DFT results

1. Cs4SrSn3Se9 (space group R3, rhombohedral): r2SCAN ρ_calc 4.53 g/cm³, ΔE vs. competing phases -12 meV/atom, cohesive energy of the solid 3.33 eV/atom
2. Ba3In2O5F2(001) surface (space group I4/mmm, tetragonal): r2SCAN surface energy γ 0.3 J/m^2
3. CrRuP (space group Pnma): r2SCAN calculated energy band gap 0.1 eV
4. Y4O4S3 (space group Amm2, orthorhombic): HSE06 smallest HSE06 direct gap between the first and second conduction bands near the band edge (up to 5 eV) 0.89 eV
5. MgWF6 (space group R-3, rhombohedral): r2SCAN+U (remark: the magnetic order is undecided) highest magnetic moment on any atom 0.96 Bohr magnetons, magnetic polarization J 0.22 T, magnetic energy difference ΔE = E_other − EFM (lowest-energy other order) 0.0 meV per magnetic atom
6. Hf2CoCuGe2 (space group P3m1, trigonal): a learned potential, on slabs that it relaxed and DFT didn't Wulff-averaged surface energy from slabs optimized by a machine learning interatomic potential without DFT relaxation 2.243 J/m^2, fractional contribution of the dominant facet family to the Wulff surface area, using MLFF-relaxed rather than DFT-relaxed slabs 18 %, equilibrium morphology flatness from MLFF-optimised slabs without DFT re-optimisation 1.11, elongation of the Wulff construction from slabs optimized with a machine learning interatomic potential but not with DFT 1, Wulff shape sphericity (MLIP-relaxed slabs, no DFT relaxation) 0.97
7. Bi7Ge8NbTe20 (space group Cm, monoclinic): r2SCAN+rVV10 volume per atom 31 A^3/atom
8. Y4IrTe3 (space group Cmmm, orthorhombic): r2SCAN+rVV10 bulk modulus 64 GPa